Simulation summary

Q: What does DFT-r2SCAN give for ZrCuSiP in P4/nmm (r2SCAN structure)?
A: The average carrier speed at the Fermi level is 6.97 ×10⁵ m/s.

Q: What does r²SCAN with spin–orbit coupling give for Pd5GaP in P4/mmm (r2SCAN structure) (remark: the lattice has imaginary phonons at 295 K in one or more functionals)?
A: The average carrier speed at the Fermi level is 7.28 ×10⁵ m/s.